Computed values

Task: estimate the spin-polarised PBEsol result for Rh(substrate)/Co$_{1}$/Re$_{1}$/Zn$_{1}$ strained by +1.5%.
Answer: work function 4.80 eV and cap's work of separation 6.68 J/m²